compound, symmetry, theory, remark, formation energy [eV per atom]
STeW, P2/m, DFT-r2SCAN, doubtful: it includes the strain energy of another functional's geometry, -0.23
N2PbTi4Zn, P-6m2, rVV10, -, -0.94
stannite Cu2MgS4Sn, -, DFT-HSE06, doubtful: it includes the strain energy of another functional's geometry, -0.72
Sc3Ge4, Cmcm, MACE-MPA-0 (machine-learned potential), -, -0.70